DFT results

At the B3LYP-D4/C-PCM with 12 explicit outer waters level, the neutral complex [Ta(NCS)(OH)<sub>4</sub>(H<sub>2</sub>O)] in water (octahedral, singlet, ligand bound by 1 N; ligand, in any protonation state: thiocyanate) shows a mean coordination bond length ⟨Ta–N_lig⟩ of 2.177 Å, an average Ta–O distance to the hydroxo ligands of 1.934 Å, a ⟨r(Ta–OH2)⟩ of 2.285 Å, a number of hydrogen bonds accepted from the solute by outer-shell water molecules of 6 and a number of hydrogen bonds accepted from outer-sphere water molecules of 5.